First-principles data

r2SCAN on r2SCAN+rVV10 geometries run on β-Si3N4(0001) with 6.0 NH2 and 6.0 NH per nm², surface N atom (bonded to 2 Si, and to In of the adsorbate; 1.4 Å below the adsorbate-free surface's top heavy atom) beside the adsorbed product of the step N-H* + InMe3 → N-InMe2* + CH4, coverage 0.67 per nm² (remark: the product may have lower forms) finished: ground-state q_Bader(N) = -2.14 e, net Bader charge of the core-ionized nitrogen atom, core-hole charge included = -1.63 e